Computed values

| compound | symmetry | functional | formation enthalpy [eV per atom] |
|---|---|---|---|
| orthorhombic Ni5Fe | Amm2 | r2SCAN | -0.03 |
| monoclinic ZnGeF4 | C2/c | r2SCAN+rVV10 | -2.31 |
| RbNaFe2Cl8 | C2/m | r2SCAN+U+rVV10 | -1.43 |
| cubic InPtCoSc | F-43m | r2SCAN | -0.70 |
| monoclinic PdBaSi | P2_1/c | r2SCAN | -0.76 |
| triclinic Sn5Au7 | P-1 | r2SCAN | -0.04 |
| tetragonal TaRuZnO6 | P4_2nm | r2SCAN | -1.96 |
| monoclinic Pt2Rh8Fe | C2/m | r2SCAN | -0.06 |
| monoclinic Mn2NbO7P | Cm | r2SCAN+U | -2.58 |
| BaPt3Ga4 | P4/mmm | r2SCAN | -0.77 |
| orthorhombic CoRb3O2 | Pnma | r2SCAN | -1.16 |
| MgNiF6 | R-3m | r2SCAN+U+rVV10 | -2.26 |
| Sc5TiZn6 | Cmmm | r2SCAN | -0.37 |
| rhombohedral NpIn2CsI6 | R3 | r2SCAN+U | -1.13 |
| LaAuSi | P63/mmc | r2SCAN | -0.94 |
| BaSrPbCl6 | P-31c | r2SCAN+rVV10 | -2.37 |